Computed values

compound & symmetry & system & functional & ionization energy [eV] \\
\hline
GeSi2 & P3m1, trigonal & (11-20) face, slab thickness 3.9 Å, H-passivated & DFT (PBE) & 5.07 \\